Simulation summary

We ran r²SCAN on HfTiIr2 (P4/mmm) and found that its average volume per atom is 16.1 Å^3/atom.